First-principles data

zircon-type LaVO₄, vanadium-site Al (Al_V), substituted fraction x = 1/8 by r2SCAN -> lattice constant a 7.458 Å, lattice constant c 6.568 Å, mean distance from the doped site to its 4 nearest neighbours 1.752 Å, change in volume per atom 0.138 %
Fe₃Co₂Pt₄ in C2/m by BLYP -> theoretical band gap 0.00 eV
CuSbSe in P2₁3, Cu-site Mn (Mn_Cu), x_Mn = 12.5% by PBEsol+DMFT -> largest lasting moment of a d shell in the paramagnet 2.294 μB, largest instantaneous moment of a d shell 2.783 μB
SrCaCu₂As₂ in P3̄m1, As-site Te (Te_As), substituted fraction x = 1/8 by PBEsol -> substitution energy 0.48 eV
Sr2Rh, (111) film, about 8 Å thick, with Na for the outermost Sr by r2SCAN -> theoretical band gap 0.62 eV
Sc₃PdAl₃Si₂(101̄0) surface in P6̄2m, 17.1 Å slab by r2SCAN -> mean distance to the nearest neighbour 2.622 Å, distance between the film's outermost nuclei 16.00 Å, shortest distance between two atoms 2.528 Å
Y8O5N in C222 by PBEsol (remark: doubtful: it relaxed to a cell whose proportions differ from the given one's by over 8%) -> density of states within about 0.4 eV of the Fermi level 0.575 states/eV per atom, energy of mixing from Y4N3 and Y4O3 in the I4/mmm structure -14.81 meV/atom
BaPtBiO6 in P312, neutral Pt interstitial, 27-atom cell, from the pure elements by SevenNet-l3i5 (machine-learned potential) -> formation energy -0.62 eV